First-principles data

a-GaZnO (Ga:Zn = 1:2), Zn atom (bonded to 4 O at 1.85 to 2.08 Å), defect-free, quenched sample 7 by r2SCAN (remark: such values missed their lab check; a learned potential made the glass) => C_Q(⁶⁷Zn) 29.7 MHz, asymmetry parameter of the nuclear quadrupole interaction 0.78